Calculated properties

We ran r2SCAN, from the optical spectrum on Ca2GeSi3 in Imm2 and found that its Drude plasma frequency is 4.11 eV.